First-principles data

formula	space group	case	theory	remark	log₁₀ solubility of He (He/host atomic ratio) at 100 °C	log₁₀ solubility of He (He/host atomic ratio) at 400 °C	log₁₀ solubility of He (He/host atomic ratio) at 800 °C
IrSi	Pnma	interstitial He atom, p(He) = 1 bar, compound formation neglected	PBEsol on rescaled r2SCAN geometries	not checked against measurements	-51.4	-31.6	-22.4